We ran r²SCAN on β-NbON and found that its ε_∞ is 9.39, its ionic contribution to the dielectric constant is 20.4, its refr. index is 3.06, its double refraction is 0.316, its below-gap reflectance is 0.258 and its α_e is 5.65 Å³ per formula unit.

When CuAuAl2O4 (P-6m2) is calculated with HSE, the ε_∞ is 5.81, the refr. index is 2.41, the double refraction is 0.454, the below-gap reflectance is 0.171 and the α_e is 12.4 Å³ per formula unit.

When Bi3ScMo2O12 (C2/c) is calculated with r²SCAN, the ε_∞ is 5.08, the ionic contribution to the dielectric constant is 20.0, the refr. index is 2.25, the double refraction is 0.070, the below-gap reflectance is 0.149 and the α_e is 35.0 Å³ per formula unit.

We ran r2SCAN+U and HSE06 on MnMgTeO6 (No. 149) and found that its ε_∞ is 4.28, its ionic contribution to the dielectric constant is 6.84, its refr. index is 2.07, its double refraction is 0.395, its below-gap reflectance is 0.121 and its α_e is 12.1 Å³ per formula unit.

We ran r²SCAN on Ti4Sr2O9F2 (No. 12) and found that its ε_∞ is 4.58, its ionic contribution to the dielectric constant is 28.6, its refr. index is 2.14, its double refraction is 0.105, its below-gap reflectance is 0.132 and its α_e is 27.1 Å³ per formula unit.

When Y2O2(SeO4) (I41/acd) is calculated with r²SCAN, the ε_∞ is 3.74, the ionic contribution to the dielectric constant is 8.67, the refr. index is 1.93, the double refraction is 0.008, the below-gap reflectance is 0.101 and the α_e is 12.9 Å³ per formula unit.

When Ti5Sr5O13 (No. 2) is calculated with PBEsol+U, the ε_∞ is 7.73, the ionic contribution to the dielectric constant is 58.6, the refr. index is 2.78, the double refraction is 0.494, the below-gap reflectance is 0.222 and the α_e is 49.7 Å³ per formula unit.

When Cr2PbRb2O8 (No. 166) is calculated with r²SCAN (remark: has imaginary modes), the ε_∞ is 3.59, the refr. index is 1.90, the double refraction is 0.218, the below-gap reflectance is 0.096, the α_e is 23.1 Å³ per formula unit and the highest LO frequency of the IR-active modes is 1002 cm^-1.

When Cu2TeS3 (Cc) is calculated with HSE, the ε_∞ is 8.98, the refr. index is 3.00, the double refraction is 0.281, the below-gap reflectance is 0.250 and the α_e is 21.0 Å³ per formula unit.

When TlVO2(SO4)·3H2O (No. 4) is calculated with HSE, the ε_∞ is 2.87, the refr. index is 1.69, the double refraction is 0.043, the below-gap reflectance is 0.066 and the α_e is 17.8 Å³ per formula unit.

When YS2 (No. 14) is calculated with r²SCAN, the ε_∞ is 8.62, the ionic contribution to the dielectric constant is 12.4, the refr. index is 2.94, the double refraction is 0.514, the below-gap reflectance is 0.242 and the α_e is 10.4 Å³ per formula unit.

We ran HSE on PtCrSbO6 (P42nm) and found that its ε_∞ is 5.33, its refr. index is 2.31, its double refraction is 0.208, its below-gap reflectance is 0.157 and its α_e is 13.8 Å³ per formula unit.

We ran r²SCAN on Ga3LaBaO7 (No. 35) and found that its ε_∞ is 3.46, its ionic contribution to the dielectric constant is 8.24, its refr. index is 1.86, its double refraction is 0.032, its below-gap reflectance is 0.091 and its α_e is 19.5 Å³ per formula unit.

We ran r²SCAN on SiPN3 (No. 4) and found that its ε_∞ is 3.94, its ionic contribution to the dielectric constant is 3.69, its refr. index is 1.98, its double refraction is 0.119, its below-gap reflectance is 0.109 and its α_e is 6.62 Å³ per formula unit.

When BaSrSeS (R3m) is calculated with HSE, the ε_∞ is 4.51, the refr. index is 2.12, the double refraction is 0.001, the below-gap reflectance is 0.129 and the α_e is 16.2 Å³ per formula unit.

We ran r²SCAN on CaGe(SO4)3 (R3c) and found that its ε_∞ is 2.54, its ionic contribution to the dielectric constant is 3.80, its refr. index is 1.59, its double refraction is 0.001, its below-gap reflectance is 0.053 and its α_e is 18.5 Å³ per formula unit.